According to HSE06 ΔSCF on r2SCAN+rVV10 geometries, a C atom (in CHO2; bonded to H and 2 O) of reacted HCOOH (split into CHO2 (on Hf) and H (on N)) on aminated monoclinic HfO2(001), with 3.8 bridging NH2 and 3.8 bridging OH per nm² (coverage 0.95 per nm²) (remark: its lab check passed, but had no case like this; the surface is metastable, as it has a lower form; other products may be lower; less sure, as electrons probably drifted into a level that the hole pulls down) has a BE(C 1s) relative to E_vac of the surface prior to adsorption (single-line experimental calibration) of 293.90 eV.